[DFT-r2SCAN] HfPtS₄, 2D sheet: unit-cell parameter a = 3.593 Å, lattice parameter b = 5.976 Å, mean NN distance = 2.440 Å, thickness between the outermost atoms = 2.908 Å, mean separation ⟨d⟩ between hafnium and its 6 closest neighbors = 2.538 Å
[DFT-PBEsol] CdMgSSe (space group P3m1), (11-20) surface, 8.3 Å film: theoretical E_gap = 2.30 eV
[DFT-PBEsol] tetragonal HfAu₂ (space group No. 139), niobium substituting for hafnium (Nb_Hf), substitution level 1/9: substitution energy = 1.59 eV
[HSE06@PBE] Cd3SeTe2 (space group Imm2), (010) surface, 20.2 Å film: theoretical E_gap = 1.53 eV
[DFT-PBEsol] orthorhombic NbMo₂ (space group No. 69), (100)-oriented surface, 7.9 Å slab: electron work function = 4.07 eV
[DFT-PBE] RhCo2 (space group P3m1), Ni substituting for Rh (site 2 of 4), 25% Ni: mean density of states in a window of roughly ±0.4 eV centred on E_F = 1.088 states/eV per atom, spin polarization around the Fermi energy = -32.31 %, net spin magnetic moment per cell = 16.04 Bohr magnetons, maximum site-projected spin moment = 1.853 Bohr magnetons
[DFT-PBE] orthorhombic ordered Ge₀.₅Si₀.₅O₂ (space group No. 31), (100)-oriented surface, 8.3 Å slab: E_vac − E_VBM = 6.84 eV
[HSE06@PBE] theta-Al₂O₃: theoretical lowest direct bandgap = 6.793 eV; vs measured: Al2O3 (sapphire, R-3c): band gap = 9.0 eV (300 K)